Compound, Symmetry, System, Functional, Result
monoclinic TaNi₂S₃, P2₁/m, -, r2SCAN+rVV10, DOS at EF with SOC 0.58 per eV per atom; cohesion energy calculated with SO coupling 5.18 eV per atom
Sr3Ga10TiO20, C2/m, -, r²SCAN, elastic tensor component C44 69.0 GPa; elastic tensor component C55 55.1 GPa; elastic tensor component C66 31.5 GPa; elastic tensor component C15 10.0 GPa; elastic tensor component C25 12.0 GPa; elastic tensor component C35 1.0 GPa
CuMn2O6, P-31m, -, r2SCAN+U, CIELAB lightness 62; redness (a*) -2; CIELAB b* 4; chroma (C*ab) 4
orthorhombic Li₂MnSiSe₄, Pmn2₁, -, r²SCAN, electron band mass 1.80 mₑ
monoclinic GdNiO₂, C2/m, -, r2SCAN+U, spacing between the uppermost valence band and the next one of like spin 0.00 eV
SrIrSbO6, P-31c, 121Sb Mössbauer spectrum, r²SCAN, isomeric shift of Sb referred to InSb 6.44 mm/s; quadrupole coupling eQV_zz at the Sb site -2.61 mm/s; EFG Vzz (Sb) 5.95 ×10²¹ V/m²; asymmetry parameter of the electric field gradient at Sb 0.00
monoclinic CsMgVI₆, C2, -, r2SCAN+U+rVV10, local magnetic moment on V 2.01 Bohr magnetons
PdPtCu2, P4/mmm, -, r²SCAN, ε′(633 nm) -9.2; Im(ε) at 633 nm 17